{"compound": "Rh_6 on the (101) surface of α-cristobalite SiO2 bearing 4.9 Cl atoms per nm²", "system": "lowest total energy among the structures sampled, no cluster-surface reaction", "method": "HSE06+D3(BJ)//r2SCAN+rVV10", "remark": "the same calculation in r2SCAN+rVV10 missed its lab check; may include a change of the surface itself; an atom lies within the surface; rests on an intact structure that is metastable against reacting with the surface", "average adatom–adatom binding energy per atom of the cluster, isolated-adatom reference (positive = attractive) [eV]": 1.32, "average energy per atom needed to remove all atoms of the cluster from the surface to vacuum as free atoms [eV]": 2.55, "energy cost of dividing into two surface-bound clusters with 4 and 2 atoms [eV]": 3.14}
{"compound": "bare RuAl(110)", "system": "surface Ru atom (bonded to H, 6 Al and 4 Ru, and to Si of the adsorbate; 0.1 Å above the adsorbate-free surface's top heavy atom; one of 2 alike) beside reacted SiH3(NiPr2) (split into C6H15NSi (on Al and Ru) and 2 × H (on Ru)), coverage 1.00 per nm²", "method": "RPBE ΔSCF on r2SCAN+rVV10 geometries", "remark": "its lab check passed, but had no case like this; its calibration, in a metal, may not carry over; other products may be lower", "Ru 3d5/2 binding energy (referenced to the Fermi level, calibrated to one measured line) [eV]": 278.97}
{"compound": "gas-phase dissociative ionization e⁻ + AlMe2(iPr) → AlMe(iPr)⁺ + CH3 + 2 e⁻", "method": "ωB97M-V//ωB97X-D3(BJ)", "remark": "not checked against measurements", "0 K thermochemical limit for the reaction [eV]": 9.52}
{"compound": "amorphous In2O3", "system": "O atom (bonded to 4 In; 3.37 Å from the defect) at interstitial H (charge +1; as a hydroxyl; nearest metals In at 2.6 Å, In at 2.8 Å, In at 2.9 Å, In at 3.2 Å and In at 3.3 Å)", "method": "LAK on r2SCAN geometries", "remark": "such values missed their lab check; a learned potential made the glass", "¹⁷O NMR quadrupolar coupling parameter C_Q [MHz]": 0.92}
{"compound": "the reaction SiF3* → SiF2* + F* on Si-terminated IrSi(011) (axes b < a < c)", "method": "harmonic transition-state theory on optB88-vdW//rev-vdW-DF2", "remark": "the same calculation in rev-vdW-DF2 missed its lab check on barriers", "log10 of the forward rate constant in s⁻¹ at 200 °C": 9.6, "log10 of the forward rate constant in s⁻¹ at 300 °C": 10.0, "log10 of the forward rate constant in s⁻¹ at 400 °C": 10.4, "log10 of the site-normalized backward rate constant in s⁻¹ at unit coverages, 300 °C": 6.7}
{"compound": "pentamolybdenum trisilicide", "space_group": "I4/mcm, no. 140", "system": "0.2 atomic percent excess silicon", "method": "r2SCAN + dilute-defect thermodynamics", "remark": "this method missed its lab check on diffusion in compounds; a lower path may exist", "Q_eff for c-axis diffusion via divacancies at 300 °C, E_f + Em [eV]": 5.09}
{"compound": "beta-gallium oxide", "space_group": "C2/m, no. 12", "system": "C–vacancy defect pair (C_{O}–V_{O}), charge +1, spin 1/2, on the O site with 3 Ga at a mean 1.91 Å and the O site with 4 Ga at a mean 2.01 Å, about Cs symmetry, nucleus: Ga with 3 O at 1.87 to 1.89 Å and 1 C at 1.94 Å, 1.94 Å from the atom with the most spin", "method": "r2SCAN on HSE06 geometries", "remark": "this charge is never the stable one", "nuclear quadrupole coupling constant (NQCC) of gallium-69 [MHz]": -39.5, "local spin population from Voronoi analysis [electrons]": 0.015}
{"compound": "TS of the protolysis TiCl4(g) + H2O2(g) → Ti(OOH)Cl3(g) + HCl(g)", "system": "on the singlet potential energy surface", "method": "ωB97X-D3(BJ)", "absolute frequency of the imaginary mode [1/cm]": 742, "Hirshfeld partial charge summed over the first reactant's atoms [e]": -0.13}
{"compound": "(-101) twin boundary in the monoclinic phase of HfO2", "method": "PBEsol", "remark": "from thin grains and few k-points, so it can be tenths of an eV off", "highest occupied level relative to the bulk valence band maximum [eV]": 0.05, "lowest empty level relative to the bulk CBM [eV]": 0.07}
{"compound": "gas-phase reaction MoOF4 + Si(OOH)(OSiH3)3 → Mo(OOSi(OSiH3)3)(OH)F4", "system": "second reactant: a molecular model of a hydroperoxide; surface modeled: silica", "method": "PW6B95-D3(BJ)//ωB97X-D3(BJ)", "remark": "not checked against measurements", "molar reaction enthalpy ΔrH at T = 298 K [kJ mol⁻¹]": 8.8}
{"compound": "t-ZrO2 (101) slab in vacuum (P42/nmc, 2 cation layers)", "system": "hkl in the 3.6 × 3.6 × 5.2 Å cell setting, 4 H2O/45 Å² adsorbed on each face", "method": "LDA on r2SCAN+rVV10 geometries", "remark": "not checked against measurements", "energy measured from the monoclinic (P21/c) bulk and a reservoir of free H2O at 0 K [meV per cation]": -418.2, "bulk energy difference ΔE, parent phase minus monoclinic (P21/c) phase [meV per cation]": 54.7}
{"compound": "near-interface H_i at the GaN(0001)/pseudomorphic Al0.25Ga0.75N interface", "system": "5.0 Å into the Al0.25Ga0.75N from interface 1, the Ga face, (0001), of GaN against Al0.25Ga0.75N, bonded to 1 Ga + 1 N at charge +1, bonded to 1 Al + 2 Ga at charge -1", "method": "TASK", "remark": "one site in one model; the same calculation in HSE06 missed its lab check", "Et − Ev (+1/-1), GaN [eV]": 2.39}
{"compound": "wurtzite AlN with Mg on 16.7% of the cation sites and Ti on 16.7% of the cation sites", "system": "stress-free, one quasi-random Al32Mg8Ti8N48 cell", "method": "HSE06 on r2SCAN+rVV10 geometries", "remark": "this method missed its lab check", "computed bandgap energy (counting any defect levels) [eV]": 2.74}
{"compound": "RuOF2* on Ru(0001)", "method": "RPBE//rev-vdW-DF2", "remark": "the same calculation in rev-vdW-DF2 missed its lab check on binding energies; some starts fell apart, so it may be short-lived", "harmonic ΔG_ads at 200 °C, 10 Pa [eV]": -1.53, "harmonic ΔG_ads at 300 °C, 10 Pa [eV]": -1.25, "harmonic ΔG_ads at 400 °C, 10 Pa [eV]": -0.97}
{"compound": "amorphous InGaZnO4 of low density (5.53 g/cm³)", "system": "O atom (bonded to 1 In, 1 Ga and 1 Zn; 2.81 Å from the defect) at an O vacancy (charge 0; the missing O was bonded to 1 In and 2 Ga; nearest metals Ga at 1.6 Å, In at 1.7 Å, Ga at 2.5 Å, Zn at 3.0 Å and Ga at 3.5 Å)", "method": "LAK on r2SCAN geometries", "remark": "such values missed their lab check; a learned potential made the glass", "¹⁷O NMR quadrupolar coupling parameter C_Q [MHz]": -4.05}
{"compound": "amorphous In-Zn oxide (In:Zn = 1:5)", "system": "Zn atom (neighbours O at 1.92, 1.92 and 2.04 Å; nearest metal Zn at 2.69 Å; 1.98 Å from the defect) at an O vacancy (charge +1; the missing O was bonded to 1 In and 3 Zn; nearest metals Zn at 2.0 Å, In at 2.0 Å, Zn at 2.3 Å, Zn at 2.4 Å and Zn at 3.6 Å)", "method": "LAK on r2SCAN geometries", "remark": "a learned potential made the glass; this form is never the stable one in HSE06", "atomic s spin population ρs in the PAW sphere [electrons]": 0.019, "p component of the local spin magnetization in the PAW sphere [electrons]": 0.035, "net spin of d character in the atom's projector augmented-wave sphere [electrons]": 0.012}
{"compound": "ZrN", "space_group": "Fm-3m", "system": "Ag migration by the vacancy mechanism, on Zr's site, paired with a vacancy of Zr", "method": "r2SCAN", "net atomic charge of Ag from Bader analysis, lowest-energy state [e]": 0.45, "magnetic moment of Ag in the lowest-energy state [Bohr magnetons]": 0.0, "defect relaxation volume in the ground state [Å³]": -0.6, "minimum Ag-N distance in the ground state [angstrom]": 2.41}
{"compound": "the aqueous cleavage of the Si-O bond of SiF3-OSi(OSiH3)3 (a cluster model of SiO2) by OH⁻", "system": "3 further explicit waters, etchant at 1 mol/L, an alternative to the lowest path found, associative path", "method": "ωB97M-V/C-PCM//B3LYP-D4", "remark": "this method missed its lab check; rough, as a constrained structure stands in for a saddle; the vibrations don't confirm a saddle", "Gibbs free energy of activation ΔG‡ at 25 °C for the greatest climb from the reactants or any previously reached minimum [kJ mol⁻¹]": 71.9}
{"compound": "clean Si(001)-2×1, with its top three layers of Ge", "system": "reaction AsH3(g) → AsH2* + H* (dissociative adsorption) at the two atoms of one dimer (bare Ge and bare Ge), 2.36 nm² cell", "method": "r2SCAN+rVV10", "TS distance between the As and Ge atoms that become bonded [angstrom]": 2.47, "TS distance between the H and Ge atoms that become bonded [angstrom]": 1.99, "R(As-H) in the transition-state geometry, bond broken [angstrom]": 1.71, "νi(TS), lower bound [1/cm]": 851}
{"compound": "bare α-Al2O3(0001)", "system": "F atom (bonded to Si, and to Al of the surface; F-Si 1.89 Å, F-surface Al 1.76 Å) of intact adsorbed SiF4, coverage 0.73 per nm²", "method": "r2SCAN ΔSCF on r2SCAN+rVV10 geometries", "remark": "not checked against measurements; partly dissociated, with a bond stretched by over 18%; a bond of the surface opens", "ΔBE(F 1s) vs. F bonded to Si in SiF4(g) [eV]": -2.42, "ΔBE_initial(F 1s) vs. F bonded to Si in SiF4(g) [eV]": -0.78, "final-state relaxation contribution to the F 1s chemical shift from fluorine bonded to silicon in the free SiF4 molecule [eV]": -1.64}
{"compound": "polar Pca2₁ phase of Hf0.25Zr0.75O2 with 6.25 cat.% Ce", "system": "unstressed, one Zr23Hf7Ce2O64 SQS, +P to −P along the lowest unconstrained path located, 32 f.u. switched", "method": "r2SCAN+rVV10", "remark": "not checked against measurements; its saddle is one of uniform reversal", "transition-state energy for polarization switching, relative to the initial polar state [meV per formula unit]": 38.9}
{"compound": "diamond cubic Si", "space_group": "Fd-3m", "system": "Mg on Si's site, charge 0, C3v but nearly Td symmetry, atom: the defect's Mg, with 4 Si as neighbours", "method": "r2SCAN", "largest wavenumber from the one-atom partial Hessian (rest of the lattice frozen) [1/cm]": 304, "ν̃_E (intermediate-stiffness axis, all other atoms fixed) [1/cm]": 240, "Einstein wavenumber along the softest principal axis (all other atoms fixed) [1/cm]": 239, "Einstein wavenumber ν̃_E in the stiffest direction with the remaining atoms held fixed (supercell of 64 sites, one k-point) [1/cm]": 302}
{"compound": "4H-SiC (P63mc) with Sn on 2.08% of the C sites (1.0×10²¹ cm⁻³)", "system": "periodic array of neutral dopants, site beside 4 Si (hexagonal), at the undoped r2SCAN lattice, site symmetry 3m, no spin-orbit coupling", "method": "HSE06 on r2SCAN geometries", "remark": "not checked against measurements; another form is close in energy, and other methods may prefer it", "change in energy on doping of the lowest level arising from the conduction band edge splitting [eV]": -0.241, "spectral weight of the lowest sublevel of the split CBM [%]": 27, "energy of the second-lowest split conduction-band-edge level in the doped crystal relative to the undoped edge [eV]": 0.035, "spectral weight of the second-lowest CBM-derived level [%]": 69}
{"compound": "gaseous Rh(OH)⁻", "system": "doublet, anion of: hydroxorhodium", "method": "ωB97X-D3(BJ)", "remark": "a ground state's spin is unsure", "interatomic distance d(Rh-O) [angstrom]": 2.012}
{"compound": "Co on the Al site at the (112)[1-10] symmetric tilt grain boundary in θ-CuAl2", "system": "solute on the Al site 0.3 Å away from the interface plane, boundary area of 0.83 nm² per solute atom", "method": "r2SCAN", "remark": "not checked against measurements; it has split into two defects; the solute relaxes over 1 Å off that site", "segregation energy E_seg (zero: solute substituting in bulk CuAl2, negative: bound) [eV]": -1.37}
{"compound": "amorphous In-Ga-Zn oxide (In:Ga:Zn = 1:1:4)", "system": "O atom (neighbours Ga at 1.82 Å (which has 4 O), Zn at 1.98 Å (4 O), Zn at 2.04 Å (4 O), Zn at 2.13 Å (5 O)), defect-free, quenched sample 3, 1 eV broadening, energy scale calibrated to ZnO's measured peak", "method": "r2SCAN with half a core hole", "remark": "not checked against measurements; a learned potential made the glass", "O K-edge absorption cross section at the 1st of 3 peaks [Mb]": 1.20, "cross section at the 2nd of 3 maxima in the O K-edge NEXAFS [Mb]": 1.08, "O K-edge NEXAFS cross section at the 3rd of 3 maxima [Mb]": 0.49}
{"compound": "perovskite SrTiO3", "system": "(110) film at -0.5% biaxial strain, space group P1", "method": "PBEsol", "remark": "not checked against measurements; its symmetry isn't settled", "strain energy relative to the unstrained cell [meV per formula unit]": 1.9, "avg. in-plane stress (tensile +, compressive −) [GPa]": -1.2}
{"compound": "cuprous oxide", "space_group": "Pn-3m, no. 224", "system": "interstitial H diffusion, path: the lowest for long-range travel, charge +1", "method": "PBEsol", "remark": "not checked against measurements", "diffusion energy barrier [eV]": 0.28, "migration volume (positive if pressure raises the barrier) [Å³]": 1.3, "rate of change of the diffusion barrier with equibiaxial tensile strain in the (001) plane, lowest value over orientations [meV/%]": -15, "rate of change of the diffusion barrier with equibiaxial tensile strain in the (001) plane, highest value over orientations [meV/%]": 4, "lower limit over orientations of the slope of hopping barrier versus tensile strain, uniaxial loading along [110] [meV/%]": -3, "largest (most positive) strain coefficient of the migration energy among orientations, under uniaxial tension along [110] [meV/%]": 1}
{"compound": "the gas-phase dissociation Ta(NtBu)F2 → Ta(NtBu)F + F", "method": "B2GP-PLYP-D3(BJ)//ωB97X-D3(BJ)", "remark": "not checked against measurements", "ΔE_diss(0 K) [eV]": 6.63}
{"compound": "hydroxylated rutile SnO2(110) at terminal and bridging OH coverages of 4.7 and 4.7 per nm²", "system": "reaction (O)2Sn(NMe2)2* + H2O → (O)2Sn(NMe2)(OH)* + HNMe2 (co-reactant's ligand exchange; following O-H* + Sn(NMe2)4 → O-Sn(NMe2)3* + HNMe2 and then O-H* + O-Sn(NMe2)3* → (O)2Sn(NMe2)2* + HNMe2; the grafted Sn is bonded to two O of the surface), 1.29 nm² surface cell", "method": "transition-state theory on r2SCAN+rVV10", "remark": "this method missed its lab check on barriers; a lower path may exist; sensitive to the slab's thickness; the products lie above the transition state; the starting fragment isn't quite the equation's", "log10(k/s⁻¹) from the adsorbed state at 400 °C": 9.4}
{"compound": "second intermediate in Ta–O bond cleavage of TaO(OH)2-OTaO(OH)2 (Ta2O5 cluster model) by H3PO4 in water", "system": "3 further explicit waters, etchant at 1 mol/L, a path on which the metal first binds the new group; at this point: with the bond whole and a new group other than water on the metal", "method": "B3LYP-D4/C-PCM", "distance between the central Ta and the leaving O [angstrom]": 2.145}
{"compound": "AlN(0001), with NH2 on three in four of the top Al atoms and NH3 on the rest, carrying the product of N-H* + RuO4 → N-RuO3(OH)*", "system": "reaction RuO3(OH)* + H2 → RuHO2(OH)2*, 1.00 nm² supercell", "method": "HSE06-D3(BJ)//r2SCAN+rVV10", "remark": "not checked against measurements; other bonds change too; the polar slab has an unscreened field; the reference surface relaxed to a lower form; the surface rearranged as it relaxed", "reaction energy to the adsorbed products, relative to the separated reactants [eV]": 0.34}